Calculated properties

crystal & space group & system & theory & remark & VBM depth below vacuum [eV] \\
\hline
Ba2TeSe & R-3m & (10-14) face, Ba2TeSe-terminated, with Ba2TeSe beneath, from the bulk band edges & HSE06 & - & 4.70 \\
BT4 & Pmmn & (012) face, O-terminated, with Ba (out of BaTi2O), TiO3, Ti, O, O, O, O, Ti2O (out of BaTi2O) and O beneath, from the bulk band edges & HSE06 & - & 7.29 \\
Y3TaO7 & Cmcm & (001) surface, ending in Y2O3 over 2 O, from the bulk band edges & r²SCAN & - & 4.65 \\
quadruple perovskite ErCu3Fe4O12 & - & (100) face, terminated by half a plane of Fe, with 2 O beneath, from the bulk band edges & r²SCAN+U & 4f levels left out & 6.58 \\
ZnGaAlTe4 (zinc gallium aluminum telluride) & I-4 & (110) face, terminated by half a plane of GaTe2, with Te beneath, from the bulk band edges & HSE06 & - & 6.09 \\
chromium(V) fluoride & Pbcm & (010) face, terminated by half a plane of F, with F beneath, from the bulk band edges & HSE06 & - & 11.08 \\
Mg2ZnMoN4 & I-42m & (110) surface, ending in half a plane of Mg over N, from the bulk band edges & r²SCAN & - & 5.67 \\
trirutile LiNbWO6 & - & (100) face, terminated by 3 O, with LiNbW beneath, from the bulk band edges & r²SCAN & - & 7.72 \\
Ag3NSeO3 & R3c & (11-20) face, Ag-terminated, with O beneath, from the bulk band edges & HSE06 & - & 6.04 \\
CaSiP2 & I-42d & (110) face, P-terminated, with CaSi beneath, from the bulk band edges & r²SCAN & - & 4.26 \\
La2OSeF2 & R-3m & (10-17) surface, ending in F over O, from the bulk band edges & HSE06 & - & 5.71 \\
strontium tetraborate & Pmn21 & (100) face, terminated by half a plane of SrO, with B beneath, from the bulk band edges & HSE06 & - & 6.16 \\
BaSr3Zr4O12 & Pm & (010) surface, ending in 2 O over 2 Zr, from the bulk band edges & HSE06 & - & 6.41 \\
ScCrN2 (scandium chromium nitride) & R-3m & (11-26) face, N-terminated, with ScCr beneath, from the bulk band edges & r²SCAN & - & 4.22 \\
iron(III) titanate & C2/c & (001) face, O-terminated, with Fe beneath, from the bulk band edges & r²SCAN+U & - & 7.15 \\
Sr8RhSi2O14 & C2 & (001) surface, ending in SrO over O, from the bulk band edges & HSE06 & - & 4.39 \\
Rb2SrCr2O8 (rubidium strontium chromium oxide) & R-3m & (01-12) face, O-terminated, with Rb beneath, from the bulk band edges & HSE06 & - & 7.70 \\
Pd(AsF6)2 & P-1 & (01-1) face, F-terminated, with F and F beneath, from the bulk band edges & r²SCAN+rVV10 & - & 10.09 \\
Sr2BiGaO6 (strontium bismuth gallium oxide) & I4/m & (001) face, Sr2O2-terminated, with BiGaO4 beneath, from the bulk band edges & r²SCAN & - & 4.26 \\
La2Se2S & Cmc21 & (010) face, Se-terminated, with La beneath, from the bulk band edges & r²SCAN+rVV10 & - & 5.87 \\
BaAu2Se2 (barium gold selenide) & I41/amd & (001) face, Se-terminated, with half a plane of Ba and 2 Au beneath, from the bulk band edges & r²SCAN+rVV10 & - & 4.73 \\
Rb2Cu2TiS4 (rubidium copper titanium sulfide) & P42/mcm & (100) face, terminated by half a plane of Cu, with Rb beneath, from the bulk band edges & HSE06 & - & 4.22 \\
KAuS5 (potassium gold sulfide) & Ibam & (010) face, S-terminated, with 2 S and AuS2 beneath, from the bulk band edges & HSE06 & - & 6.49 \\
tetragonal BaTiO3 & P4mm & (210) surface, ending in half a plane of BaO over TiO2, from the bulk band edges & HSE06 & - & 5.89 \\
orthorhombic trizirconium tetranitride & - & (001) face, N-terminated, with N, Zr and Zr beneath, from the bulk band edges & r²SCAN & - & 5.56 \\
Ba(PF6)F & P-1 & (010) surface, ending in half a plane of F over F, from the bulk band edges & r²SCAN & - & 8.84 \\
perovskite yttrium orthoscandate & - & (001) face, terminated by 2 O, with O beneath, from the bulk band edges & r²SCAN & - & 6.10 \\
BiAl2S4 (bismuth aluminum sulfide) & P4/nnc & (110) face, terminated by half a plane of Bi, with S beneath, from the bulk band edges & r²SCAN & - & 5.67 \\
CaAl2Ge2O8 & P-3 & (10-10) face, terminated by half a plane of CaO2, with AlGeO beneath, from the bulk band edges & HSE06 & - & 8.07 \\
InGaVF6 (indium gallium vanadium fluoride) & P312 & (11-20) face, F-terminated, with F, F and InGaV beneath, from the bulk band edges & HSE06 & - & 5.34 \\
barium zinc diphosphate & P-1 & (100) face, O-terminated, with O and BaZnO beneath, from the bulk band edges & r²SCAN & - & 7.24 \\
NaLuP2S6 & P-1 & (101) face, S-terminated, with S and S beneath, from the bulk band edges & HSE06 & - & 6.65 \\